At the HSE12s level, a neutral gold-on-platinum antisite (Au_Pt) in Mg4Pt2PdAu (R-3m) (supercell size: 32 atoms) shows a mean density of states in a window of roughly ±0.4 eV centred on E_F of 0.267 states/eV per atom.
According to SevenNet-l3i5 (machine-learned potential), CrIr2Pd (R-3m) has a mean atomic volume of 14.2 Å3/atom.
At the GAM level, bromine on the selenium site (Br_Se) (next to 3 Ta) in a sheet of VTaCSe2 (with 5.56% bromine) (remark: doubtful) shows a work function φ of 4.39 eV.
At the hybrid DFT (HSE06) level, a Ti2V4W3(0001) slab (P-3m1) (8.0-Å-thick slab) (remark: doubtful: it includes the strain energy of another functional's geometry) shows a surface energy per unit area of 3.02 J/m2.
At the DFT (r2SCAN) level, a neutral copper vacancy (V_Cu) (11-fold site) in CaCu8As4 (I4/m) (supercell size: 26 atoms) shows a mean density of states in a window of roughly ±0.4 eV centred on E_F of 0.342 states/eV per atom.
According to r²SCAN+SOC, the (11-20) surface of BaAuSn (P63/mmc) (9.4 Å film) has a work function φ of 3.51 eV.
According to DFT (LDA), a La3CuO6(110) slab (P2/m) (6.3-Å-thick slab) has an ionization energy of 5.40 eV.
According to SevenNet-0 (machine-learned potential), Ag2Cu2Pd (Amm2) has a v_t (polycrystal) of 1.761 km/s and a Θ_D (elastic) of 240.2 K.
At the HISS level, strontium on the barium site (Sr_Ba) in Ba2AuSb (P4/mmm) (with 6.25% strontium) shows a mean density of states in a window of roughly ±0.4 eV centred on E_F of 0.256 states/eV per atom.
According to DFT-PBEsol, RbLiCdSe2 (I-4m2) has a mean atomic volume of 26.2 Å3/atom.
According to DFT (r2SCAN), the (010) surface of Y2ScN3 (Immm) (9.5 Å film) has a surface energy per unit area of 1.13 J/m2.
According to DFT (r2SCAN), the (110) surface of NbFeIrAl (F-43m) (8.6 Å film) has a mean density of states in a window of roughly ±0.2 eV centred on E_F of 0.648 states/eV per atom, an electron spin polarization in an energy window around E_F of -19.14 % and a maximum local spin moment of 2.638 μ_B.
At the HSE06+D3(BJ) level, Nb2WVS8 (Pmm2) shows a mean density of states in a window of roughly ±0.4 eV centred on E_F of 0.139 states/eV per atom and a maximum local spin moment of 1.414 μ_B.
At the PET-MAD-S 1.6 (machine-learned potential) level, barite-type KBF4 shows a heat of formation of -3.28 eV atom⁻¹. Experimentally, KBF4 (Pnma) has a formation enthalpy of -1882 kJ/mol (298 K).
According to TM, Bi substituting for S (site 2 of 4) in HfZr3S4Se4 (P1) (1 in 8) has a calculated electronic gap between occupied and empty levels of 0.000 eV.
At the PET-OMat-S (machine-learned potential) level, Mn2VGeN (I4/mcm) shows an elastic constant C44 of 61.21 GPa, a maximum zone-centre vibrational frequency of the computational cell of 608.1 cm⁻¹, a Poisson's ratio from the Hill-averaged bulk and shear moduli of 0.267, a longitudinal sound velocity v_l (polycrystalline) of 5.625 km/s, a v_t (polycrystal) of 3.171 km/s and a Θ_D (elastic) of 467.5 K.